{"formula": "Ni", "sg": "Fm-3m", "case": "(110) surface, 14.7 Å film", "xc": "DFT (LDA)", "remark": "doubtful", "net magnetization [μB per atom]": 0.6}
{"formula": "intermetallic RuCo₄(001)", "sg": "C2/m", "case": "15.8 Å film", "xc": "DFT-r2SCAN", "net magnetization [μB per atom]": 1.6}
{"formula": "intermetallic IrCo₆(100)", "sg": "C2/m", "case": "8.2 Å film", "xc": "DFT-PBE", "net magnetization [μB per atom]": 1.5}
{"formula": "intermetallic Co₂PdNi", "sg": "Pmmm", "xc": "DFT-PBE", "net magnetization [μB per atom]": 1.2}
{"formula": "intermetallic CoAg(112̄0)", "sg": "P6̄m2", "case": "6.7 Å film", "xc": "DFT-PBEsol", "net magnetization [μB per atom]": 0.8}
{"formula": "intermetallic MnFeCo₂", "sg": "Imm2", "xc": "DFT-PBE", "net magnetization [μB per atom]": 2.2}
{"formula": "Nb2TiVO8", "sg": "Cm", "xc": "rev-vdW-DF2", "net magnetization [μB per atom]": 0.2}
{"formula": "calcium cobalt arsenide (CaCo₂As₂)", "sg": "I4/mmm", "case": "(100) facet, 8.0 Å film", "xc": "DFT-PBE", "net magnetization [μB per atom]": 0.0}